DFT results

Task: estimate the r2SCAN meta-GGA result for La5Ru3Al2 (I213).
Answer: phonon energy below which half of the resistivity at 77 K lies 8.3 meV